First-principles data

Q: What does HSE06 hybrid DFT give for the (11-20) surface of AgSnBi [R-3m] (6.7 Å film) (remark: doubtful: it includes the strain energy of another functional's geometry)?
A: The surface energy is 0.45 J/m^2.

Task: estimate the r2SCAN meta-GGA result for Si substituting for Ga (site 1 of 2) in Ga2AlAs3 [P31m] (1 in 12).
Answer: theoretical largest spacing between adjacent energy levels near the Fermi level 0.937 eV and theoretical HOMO-LUMO energy gap ΔE_HL 0.000 eV

Task: estimate the PET-OMAD-S (machine-learned potential) result for the (10-10) surface of IrAl2 [P-62m] (12.3 Å film).
Answer: surface energy 1.90 J/m^2

Task: estimate the rev-vdW-DF2 result for substitutional bromine on the selenium site (site 2 of 3) in WMo₃Se₃Te₅ [P3m1] (1 in every 9 substituted).
Answer: theoretical HOMO-LUMO energy gap ΔE_HL 0.000 eV